CaF2 (I4/mmm), neutral F interstitial, under +1.5% of biaxial strain in the (001) plane, 24-atom cell / DFT (PBEsol) / greatest distance moved by any host atom: 0.086 Å
ordered In0.5Ga0.5As0.5Sb0.5 (R3m), neutral native Sb interstitial (Sb_i), supercell size: 28 atoms / DFT (PBE) / greatest distance moved by any host atom: 2.080 Å